cuprite Cu$_{2}$O, (110) plane strained biaxially by +1%
functional: LAK
calculated bandgap energy: 0.91 eV
experiment: unstrained Cu2O (Pn-3m): band gap 2.0 eV (0 K)

TiAl$_{3}$ (P6$_{3}$/mmc, hexagonal)
functional: AM05
volume per atom: 15.5 Å3/atom

PtPdNi4 (F-43m)
functional: EAM (force field)
volume per atom: 12.1 Å3/atom

ScAlN2 (P4/nmm), at 1.5 GPa
functional: HSE
calculated minimum vertical band gap: 1.276 eV

Sn$_{2}$TeSe$_{5}$S (Cm, monoclinic)
functional: SCAN
remark: doubtful: it includes the strain energy of another functional's geometry
excess enthalpy over a mechanical mixture of P$\bar{3}$1m Sn$_{2}$TeS$_{6}$ and P$\bar{3}$1m Sn$_{2}$TeSe$_{6}$: 1.621 meV per atom

Zr2Si2TeSe (P4mm), -2% biaxial strain in the (110) plane
functional: PET-OMAD-S (machine-learned potential)
volume per atom: 18.9 Å3/atom

MgGaAlSeSTe2 (P1)
functional: HSE
remark: doubtful: it includes the strain energy of another functional's geometry
excess enthalpy over a mechanical mixture of P1 MgGaAlSe$_{2}$Te$_{2}$ and P1 MgGaAlS$_{2}$Te$_{2}$: 0.679 meV per atom

Pb2CdS3 (P-3m1)
functional: WC
remark: doubtful
effective mass of electrons: 0.26 mₑ

NbW (Fd-3m), -1% uniaxial strain along [001]
functional: PET-OMat-S (machine-learned potential)
volume per atom: 17.0 Å3/atom

Rb$_{3}$ZnF$_{6}$ (P$\bar{1}$, triclinic)
functional: r²SCAN
remark: without LO-TO splitting
highest-frequency Γ mode without LO–TO splitting: 447 cm-1

LuZr$_{2}$N$_{3}$ (I4/mmm, tetragonal)
functional: r²SCAN
D(E) averaged from about 0.2 eV below to about 0.2 eV above E$_{F}$: 0.253 states/eV per atom
free-carrier plasma energy averaged over all directions: 6.627 eV
Drude ħω_p (ab-plane component): 7.287 eV
Drude ħω_p (c-axis component): 5.052 eV
direction-averaged resistivity scaling figure of merit (ρ$_{0λ}$): 10.60 10⁻¹⁶ Ω m²
ρ$_{0λ}$ within the basal plane: 8.988 10⁻¹⁶ Ω m²

AlBNP (Pmm2, orthorhombic), under uniaxial strain of -1.2% in the [001] direction
functional: optB86b-vdW
calculated bandgap energy: 0.00 eV

RuPtO$_{4}$ (Cmmm, orthorhombic), at 4 gigapascals
functional: r²SCAN
d$_{max}$ from Ru to its first coordination shell: 1.972 Å
volumetric strain: -1.440 %

SbAlF$_{6}$ (R$\bar{3}$, rhombohedral)
functional: HISS
calculated bandgap energy: 6.60 eV

HfSe$_{2}$Br$_{2}$ (C2/m, monoclinic)
functional: rVV10
ΔH$_{f}$: -1.20 eV/atom

BaRaCaTeO$_{6}$ (F$\bar{4}$3m, cubic)
functional: PBEsol+D3(BJ)
volume per atom: 14.6 Å3/atom

In$_{6}$NP$_{5}$ (P3m1, trigonal)
functional: PET-MAD-S 1.6 (machine-learned potential)
Hill shear modulus: 32.51 GPa
Hill-averaged Young's modulus: 84.56 GPa
elastic stiffness coefficient c$_{11}$: 118.5 GPa
elastic stiffness coefficient c$_{12}$: 48.90 GPa
elastic stiffness coefficient c$_{13}$: 39.87 GPa
elastic stiffness coefficient c$_{33}$: 142.2 GPa

LiZn2AlSe4 (I-4)
functional: DFT-LDA
ΔH$_{f}$: -0.86 eV/atom

InBi (P4/nmm, tetragonal), (001) plane strained biaxially by +2.4%
functional: rev-vdW-DF2
calculated bandgap energy: 0.00 eV

MgCd3O4 (P-4m2)
functional: GGA-PBEsol
calculated bandgap energy: 0.17 eV

SrO$_{2}$ (Cmcm, orthorhombic)
functional: HSE
calculated bandgap energy: 4.41 eV

Ti3NbC4 (R-3m)
functional: SevenNet-0 (machine-learned potential)
lowest zone-center optical phonon frequency (negative if imaginary): 108.2 cm-1

RbCdBiBr3Cl3 (P1)
functional: HSE
B$_{0}$: 12 GPa

Bi$_{2}$TeSe$_{2}$ (C2/m, monoclinic)
functional: BEEF-vdW
excess enthalpy over a mechanical mixture of R$\bar{3}$m Bi$_{2}$Te$_{3}$ and R$\bar{3}$m Bi$_{2}$Se$_{3}$: -7.000 meV per atom